Computed values

Cu3Pd3Au6In4 [Fmmm, #69]
functional: PET-OMAD-S (machine-learned potential)
bulk modulus: 140 GPa